First-principles data

r²SCAN+SOC run on AuY3O6 (P-1, triclinic), n-type carriers finished: absolute Seebeck coefficient S(T = 900 K) at doping level N = 1e+18 cm⁻³ = -749 μV K⁻¹, absolute Seebeck coefficient S(T = 900 K) at doping level N = 1e+19 cm⁻³ = -551 μV K⁻¹, absolute Seebeck coefficient S(T = 900 K) at doping level N = 1e+20 cm⁻³ = -353 μV K⁻¹, absolute Seebeck coefficient S(T = 900 K) at doping level N = 1e+21 cm⁻³ = -157 μV K⁻¹
r²SCAN+SOC run on PtLa2CaO6 (P2_1/c, monoclinic), holes (remark: The holes are so heavy that they may hop rather than move in bands, which the calculation assumes) finished: absolute Seebeck coefficient S(T = 900 K) at doping level N = 1e+18 cm⁻³ = 822 μV K⁻¹, absolute Seebeck coefficient S(T = 900 K) at doping level N = 1e+19 cm⁻³ = 623 μV K⁻¹, absolute Seebeck coefficient S(T = 900 K) at doping level N = 1e+20 cm⁻³ = 425 μV K⁻¹, absolute Seebeck coefficient S(T = 900 K) at doping level N = 1e+21 cm⁻³ = 225 μV K⁻¹